First-principles data

Ca$_2$Pt$_3$Ag in No. 166 by r²SCAN -> volumetric mass density 11.12 g/cm3, average nearest-neighbor distance 2.879 Å, a-axis lattice constant 5.485 Å, length of lattice vector c 13.30 Å, Ag-site bond length averaged over the 6 nearest neighbours 2.724 Å
Pd$_2$CdZn$_6$ in No. 189 by GGA-PBEsol -> enthalpy of formation -0.2 eV atom⁻¹
CdSn$_2$Se$_2$Te in No. 156, -3% biaxial strain in the (0001) plane by r²SCAN -> average volume per atom 27 Å³ per atom
CuCNSe in R3m, on the lattice of CuCNS by HSE -> calculated band gap E$_g$ 2.8 eV
BaHfF$_6$ (barium hexafluorohafnate) in No. 166 by GGA-PBEsol -> average volume per atom 15 Å³ per atom
RbRhO$_2$ in No. 166 by PET-MAD-S 1.6+D3(BJ) (machine-learned potential) -> softest optical mode frequency at q = 0 (negative if unstable) 105.9 1/cm, average lattice thermal conductivity at 300 K 27.55 W m-1 K-1, κ$_L$ (⊥ c, 300 K) 34.96 W m-1 K-1, κ$_L$ along the c axis at 300 K 12.74 W m-1 K-1, lattice thermal conductivity (κ$_{xx}$ + κ$_{yy}$ + κ$_{zz}$)/3 at 300 K with one isotope per element 28.34 W m-1 K-1
SrCu$_2$SiS$_4$ in No. 121 by PET-OMAD-S (machine-learned potential) -> elastic constant C$_{44}$ 25.27 GPa, VRH Poisson's ratio 0.345, longitudinal sound speed in the polycrystalline material 4.752 km s⁻¹, v$_t$ (polycrystal) 2.311 km s⁻¹, Debye characteristic temperature from elastic data 288.9 K
tungsten titanium molybdenum sulfide WTiMo2S8 in #187 by PBEsol+DMFT -> calculated band gap E$_g$ 0.0 eV
ordered HgSi$_{0.5}$Ge$_{0.5}$P$_{0.5}$As$_{1.5}$ in No. 1 by r²SCAN -> softest optical mode frequency at q = 0 (negative if unstable) 29.45 1/cm
Ti5VNiPd in Pmm2 by r²SCAN -> average volume per atom 15 Å³ per atom
Sr$_3$As$_2$ (strontium arsenide) in No. 164 by GGA-PBEsol -> enthalpy of formation -1.1 eV atom⁻¹ [expt.: Sr3As2 (phase not stated): formation enthalpy -147.3 kcal/mol (298 K)]
RuSbAs in No. 31 by PET-OMat-S (machine-learned potential) -> enthalpy of formation -0.3 eV atom⁻¹
BaLi$_2$AgZn in No. 107 by r²SCAN -> D(E) averaged from about 0.2 eV below to about 0.2 eV above E$_F$ 0.510 states/eV per atom
L12 Mn$_3$Ge, +2% biaxial strain in the (001) plane, other dimensions held by GGA-PBEsol -> net magnetization 1.3 Bohr magnetons per atom [expt.: unstrained Mn3Ge (D0_22, I4/mmm): saturation moment per atom 0.23 μB (298 K, composition Mn3.4Ge)]
GaIn$_4$BAs$_6$ in No. 8 by PET-OMat-S+D3(BJ) (machine-learned potential) -> v$_t$ (polycrystal) 2.232 km s⁻¹, Debye characteristic temperature from elastic data 254.7 K
Rb$_2$NaTeH in No. 123 by PET-OMat-S (machine-learned potential) -> B$_0$ 15 GPa
SrZn$_2$F$_6$ in No. 162 by PET-MAD-S 1.6 (machine-learned potential) -> enthalpy of formation -3.2 eV atom⁻¹
Pb6CdSTe6 in R3m by r²SCAN -> average volume per atom 33 Å³ per atom
TiV$_2$Co$_6$Sn$_3$ in No. 71 by GGA-PBEsol -> softest optical mode frequency at q = 0 (negative if unstable) 83.07 1/cm
KLiPdCl$_6$ in No. 149, -2.4% biaxial strain in the (11-20) plane by PET-OMat-S (machine-learned potential) -> average volume per atom 27 Å³ per atom
InHOSe in P21/m by DFT-LDA (remark: doubtful: it includes the strain energy of another functional's geometry) -> enthalpy of formation -1.1 eV atom⁻¹
TaCu$_3$ in No. 123 by GGA-PBEsol -> softest optical mode frequency at q = 0 (negative if unstable) 123.3 1/cm
LaThN$_2$I in No. 11, at 2 GPa by HSE -> softest optical mode frequency at q = 0 (negative if unstable) 40.64 1/cm
VTi$_3$Si$_2$Ge$_2$ in No. 6 by r2SCAN+D3(BJ) -> D(E) averaged from about 0.2 eV below to about 0.2 eV above E$_F$ 0.560 states/eV per atom